{"compound": "ordered ScTaSn0.75Ge0.25", "space_group": "I4mm", "method": "AM05", "remark": "doubtful: it includes the strain energy of another functional's geometry", "heat of formation [eV/atom]": -0.44}
{"compound": "Hf2TiS3", "space_group": "P-62c", "method": "DFT (r2SCAN)", "heat of formation [eV/atom]": -1.69}